| formula | symmetry | case | method | remark | result |
|---|---|---|---|---|---|
| reaction Rh(cyclo[CH2CHCHCHCHCH])(EtCp)* → Rh(EtCp)* + cyclo[CH2CHCHCHCHCH]* on Rh(111) | - | - | rev-vdW-DF2 | this method missed its lab check; an earlier saddle may be higher | transition-state energy relative to the adsorbed reactant 0.61 eV |
| zinc(II) oxide (ZnO) | - | point defect Ir_Zn | r2SCAN with HSE06 band edges | - | ZPL position for hole capture by a center of charge +1 1.75 eV; relaxation energy E_rel (hole capture, initial charge +1) 1.31 eV; average phonon energy ⟨ħω⟩ for hole trapping at a defect of charge +1 38 meV; lower-bound estimate of the Huang–Rhys parameter S for hole trapping in charge state +1 34.6; classical hole capture barrier (q = +1) 0.04 eV |
| elementary step CC(O)O* + * → CO2* + C* on Cu(111) | - | - | rev-vdW-DF2 | this method missed its lab check | transition-state energy relative to the adsorbed reactant 0.76 eV |
| InGaZnO4 | P2/m | Sn on Ga's site next to a vacancy of O, with its cations ordered, on the O site with 2 Ga + 2 Zn neighbours at a mean 1.99 Å, net spin 1 μB at charge +2 and 0 μB at charge +1 | HSE | one charge is never the lowest (negative U); the pair isn't bound at some charges; such values missed their lab check | relaxation energy in charge state +2, from the equilibrium geometry of charge state +1 0.98 eV; Huang-Rhys parameter for charge state +2, from the relaxed geometry of charge state +1 40; effective phonon energy at charge +2, +2/+1 configuration coordinate 20 meV; relaxation energy in charge state +1, from the equilibrium geometry of charge state +2 1.06 eV; Huang-Rhys parameter for charge state +1, from the relaxed geometry of charge state +2 39; effective phonon energy at charge +1, +2/+1 configuration coordinate 22 meV |
| initially bare Si0.5Ge0.5(100), with buckled dimers (p(2×2)), after adsorbing 1.6 F per nm² | - | reaction 1/2 F2(g) → F(surface), 1.23 nm² supercell | RPA@PBEsol//r2SCAN+rVV10 | r2SCAN+rVV10 missed its lab check on metals; one random arrangement of the alloy | mean ΔE_rxn from zero up to this coverage -4.42 eV |
| germanium (Ge) | - | point defect Rh_Ge, 1×10²⁰ cm⁻³ of defects in the -1 charge state, neglecting phonon-carrier scattering | HSE06 (partly with r2SCAN force constants) + T-matrix and Boltzmann transport | the same calculation in r2SCAN missed its lab check on dopants that give free carriers; rough, as its electronic state depends on the k-points; rough, as an atom is too loosely held to be harmonic; the force constants are rough | lattice thermal conductivity suppression (1 − κ_L/κ_L,0) at 300 K 69 %; 1/κ_defective − 1/κ_pristine at 300 K 33 m K/kW |
| rearranged form of bare β-Ga2O3(010), after adsorbing 14.6 H per nm² | - | reaction 1/2 H2(g) → H(surface), 1.37 nm² cell | r2SCAN+rVV10 | not checked against measurements; a rebuilt layer, which a real surface needn't reach | mean ΔE_rxn from zero up to this coverage -0.42 eV; mean differential reaction energy over the coverage step from 10.2 per nm² to this coverage -0.04 eV |
| aqueous equilibrium [VF6]⁻ + F⁻ ⇌ [VF7]²⁻ | - | - | ωB97M-V/SMD//B3LYP-D4 with no outer waters | this method missed its lab check; the method's mean absolute error on like measurements is 8.1 log units | log₁₀ K_bind (25 °C) -7.7; standard Gibbs free energy change for the reaction at 25 °C 44.1 kJ mol⁻¹ |
| β-Si3N4 | P63/m | P on Si's site next to a vacancy of N, charge +1, spin 1/2, on the N site with 3 Si at a mean 1.74 Å, about C1 symmetry, nucleus: Si with 4 N at 1.73 Å, 5.89 Å from the atom with the most spin | PBEsol on HSE06 geometries | this charge is never the stable one | Voronoi atomic spin population ρ 0.008 electrons |
| amorphous InGaZnO_x (In/Ga/Zn molar ratio 4/2/3) | - | Zn atom (bonded to 4 O at 1.89 to 2.02 Å), pristine structure from quench run 4 | r2SCAN with semicore states | such values missed their lab check; a learned potential made the glass | ⁶⁷Zn NQCC (C_Q) -19.4 MHz |
| a-SiO2 with an OH site density of 4.1 sites/nm² | - | reaction O-H* + Ru(EtCp)2 → O-Ru(EtCp)* + EtCpH (Ru(EtCp)2 = bis(ethylcyclopentadienyl)ruthenium) at a full inhibitor layer of butyl(dimethylamino)dimethylsilane (bound by SiMe2(nBu)(NMe2) + H* → SiC6H15* + C2H7N; 2.1 per nm²), less one molecule per cell,, surface cell area 1.45 nm² | r2SCAN+rVV10 | not checked against measurements; one patch of a glass that a learned potential made; the separated products may be too high; the slab has a lower form | overall energy change of reaction from isolated reactants to isolated products 1.80 eV |
| fifth transition state in the aqueous cleavage of the Si-O bond of Si(CH2SiH3)(OH)2-OSiH3 (a cluster model of a low-k film or a silane's monolayer) by HF with H3O⁺ | - | 3 further explicit waters, etchant at 1 mol/L, its parts already together, associative path; at this point: Si-O breaks | B3LYP-D4/C-PCM | - | interatomic distance r(Si-O) for the bond to the departing group 2.310 Å; imag. freq. (abs. value) 114 cm^-1 |